Q: What does DFT-r2SCAN give for interstitial Be in La2NiGa (space group P21/m)?
A: The change in total magnetization of the cell upon insertion of one Be atom is 0.00 μB.